Calculated properties

With r2SCAN+U, we obtain for monoclinic BaTi$_{3}$(BO$_{3}$)$_{4}$ [C2] a nearest neighbours (B–O) of 1.33 Å, a nearest neighbours (Ti–O) of 1.87 Å and a nearest neighbours (Ba–O) of 2.58 Å. With r2SCAN+rVV10, we obtain for monoclinic Tl$_{5}$PaS$_{4}$ [C2/m] a nearest neighbours (Pa–S) of 2.72 Å and a nearest neighbours (Tl–S) of 2.92 Å. With r2SCAN meta-GGA, we obtain for orthorhombic Mg$_{2}$ScO$_{2}$(BO$_{3}$) [Pbam] a nearest neighbours (B–O) of 1.38 Å, a nearest neighbours (Mg–O) of 1.96 Å and a nearest neighbours (Sc–O) of 2.02 Å. With r2SCAN+rVV10, we obtain for monoclinic Ba$_{2}$Cu$_{2}$ThTe$_{5}$ [C2/m] a nearest neighbours (Cu–Te) of 2.61 Å, a nearest neighbours (Th–Te) of 3.10 Å and a nearest neighbours (Ba–Te) of 3.39 Å. Calculations on LiCrAsO [Pmma] with r2SCAN meta-GGA yield a nearest neighbours (Li–O) of 1.85 Å, a nearest neighbours (Cr–O) of 1.92 Å and a nearest neighbours (Cr–As) of 2.54 Å. With r2SCAN meta-GGA, we obtain for monoclinic Mg$_{8}$RhBi$_{2}$ [C2/m] a nearest neighbours (Mg–Rh) of 2.76 Å, a nearest neighbours (Mg–Mg) of 2.82 Å and a nearest neighbours (Mg–Bi) of 2.92 Å. With r2SCAN+rVV10, we obtain for trigonal Cm$_{2}$SiAt$_{2}$ [P$\bar{3}$m1] a nearest neighbours (Cm–Si) of 2.94 Å and a nearest neighbours (Cm–At) of 3.29 Å. With r2SCAN meta-GGA, we obtain for tetragonal Fe$_{5}$SiB$_{2}$ [I4/mcm] a nearest neighbours (B–B) of 1.84 Å, a nearest neighbours (Fe–B) of 2.15 Å and a nearest neighbours (Fe–Si) of 2.36 Å. With r2SCAN+U, we obtain for tapiolite-(Mn) (MnTa$_{2}$O$_{6}$) a nearest neighbours (Ta–O) of 1.98 Å and a nearest neighbours (Mn–O) of 2.13 Å. With r2SCAN meta-GGA, we obtain for monoclinic ordered Cs$_{1.5}$K$_{0.5}$TcO$_{4}$ [C2/m] a nearest neighbours (Tc–O) of 1.75 Å, a nearest neighbours (K–O) of 2.68 Å and a nearest neighbours (Cs–O) of 2.90 Å. Calculations on tetragonal Ta$_{2}$Pd [P4/nmm] with r2SCAN meta-GGA yield a nearest neighbours (Ta–Pd) of 2.71 Å and a nearest neighbours (Ta–Ta) of 2.82 Å. Calculations on La2Y4Ge3O2 [I4/mmm] with r2SCAN meta-GGA yield a nearest neighbours (Y–O) of 2.31 Å, a nearest neighbours (La–O) of 2.65 Å and a nearest neighbours (Y–Ge) of 3.00 Å.